Calculated properties

Formula & Symmetry & Case & Functional & Remark & Result \\
\hline
monoclinic hafnium dioxide & #14 & Si(Hf)–Ta(Hf) pair, charge 0, spin 1/2, about C1 symmetry, nucleus: Hf with 7 O at 2.04 to 2.24 Å, 3.46 Å from the atom with the most spin & r2SCAN on HSE06 geometries & hardly checked against measurements for such a metal; the isotropic part lacks core polarization & isotropic hyperfine coupling constant of ¹⁷⁷Hf 14.0 MHz; axial part (A∥ − A_iso)/2 of the ¹⁷⁷Hf hyperfine tensor 0.92 MHz \\
amorphous SiBCN with 8% H and one added Ru atom & - & mean of per-cell minimum-energy sites & HSE06 on r2SCAN geometries & not checked against measurements; the glass is a bond-switching model; the guest binds to a flaw of the glass in some cells; charge or spin leaves the guest in some cells & (2+/+) defect level above the top of the valence band 1.26 eV \\